First-principles data

## tetragonal AgIrTi4 in P4/mmm
PBEsol+DMFT results
theoretical band gap Eg: 0.0 eV